{"formula": "diffusion of the Mo vacancy in bulk tetragonal MoSi2", "xc": "RPBE", "remark": "the same calculation in r2SCAN missed its lab check", "migration energy barrier [eV]": 5.33}
{"formula": "HfC (hafnium(IV) carbide)", "sg": "Fm-3m", "case": "vacancy-mediated Cu diffusion, occupying the C lattice site, associated with a missing C atom", "xc": "PBEsol on r2SCAN geometries", "remark": "not checked against measurements; activation energies built on it missed their lab check", "Em (3D) [eV]": 3.34, "highest transition-state energy among the impurity hops, referenced to the ground-state impurity–vacancy complex [eV]": 1.74}
{"formula": "diffusion of the Ir vacancy in bulk IrAl", "xc": "DFT (r2SCAN)", "remark": "this method missed its lab check", "migration energy barrier [eV]": 4.77}
{"formula": "MnP-type nickel monosilicide", "sg": "Pnma", "case": "F interstitial migration, path: the lowest for long-range travel along one line", "xc": "DFT (r2SCAN)", "remark": "not checked against measurements", "Em [eV]": 0.68}
{"formula": "sapphire (aluminum(III) oxide)", "case": "migration of the Hf_Al–v_Al pair, path: the lowest for long-range travel within one plane, charge -2", "xc": "DFT (PBEsol)", "remark": "not checked against measurements", "Em [eV]": 2.41, "activation volume for migration (positive when the barrier increases with pressure) [Å^3]": 4.3, "∂Em/∂ε_biax in the (001) plane, tensile strain positive [meV/%]": -214, "minimum strain derivative of the migration barrier over orientations, uniaxial stress along [100] (tensile strain positive) [meV/%]": -165, "largest (most positive) strain coefficient of the migration energy among orientations, under uniaxial tension along [100] [meV/%]": 16}
{"formula": "TiB2", "sg": "P6/mmm", "case": "Ru migration by the vacancy mechanism, on Ti's site, paired with a vacancy of Ti", "xc": "optB86b-vdW on r2SCAN geometries", "remark": "not checked against measurements; activation energies built on it missed their lab check", "migration barrier within the (001) plane [eV]": 5.68, "Em (3D), upper bound [eV]": 8.86, "highest transition-state energy among the impurity hops, referenced to the ground-state impurity–vacancy complex [eV]": 5.42}
{"formula": "TaB2", "sg": "P6/mmm", "case": "Al migration by the interstitial mechanism", "xc": "DFT (r2SCAN)", "remark": "not checked against measurements; the ideal crystal is unstable in this method", "migration barrier within the (001) plane [eV]": 3.28, "Em (3D), upper bound [eV]": 4.41, "formation energy of the highest transition state for Al migration, referenced to bulk Al [eV]": 11.40, "E_int − E_min, with E_int for the true interstitial and E_min for the lowest-energy form, on a host site [eV]": 2.94, "migration barrier for purely interstitial diffusion, without occupying a host lattice site [eV]": 1.07}
{"formula": "Al3Sc (scandium trialuminide)", "sg": "Pm-3m", "case": "vacancy-mediated Cu diffusion, occupying the Al lattice site, associated with a missing Al atom", "xc": "DFT (r2SCAN)", "remark": "not checked against measurements; activation energies built on it missed their lab check", "Em (3D) [eV]": 1.14, "highest transition-state energy among the impurity hops, referenced to the ground-state impurity–vacancy complex [eV]": 1.07}
{"formula": "diffusion of the Ti vacancy along the (011) twin boundary in C54 TiSi2", "case": "with a the shortest axis and c the longest", "xc": "DFT (PBEsol)", "remark": "not checked against measurements", "ΔEm ([100]) [eV]": 4.08, "ΔEm ([01-1]) [eV]": 2.50, "excess migration barrier over bulk for the easiest direction [eV]": -1.35, "migration barrier in the easiest direction minus the bulk's, plus the segregation energy [eV]": -1.69}
{"formula": "diamond cubic elemental silicon", "sg": "Fd-3m", "case": "He interstitial migration, path: the lowest for long-range travel, charge 0", "xc": "DFT (r2SCAN)", "Em [eV]": 0.75}
{"formula": "hexagonal close-packed titanium", "case": "migration of the W_Ti–v_Ti pair, path: the lowest for long-range travel within one plane", "xc": "DFT (r2SCAN)", "Em [eV]": 0.61}
{"formula": "fcc iridium", "sg": "Fm-3m", "case": "vacancy-mediated vanadium diffusion on the Ir sublattice, path: the lowest for long-range travel", "xc": "DFT (r2SCAN)", "Em [eV]": 2.51}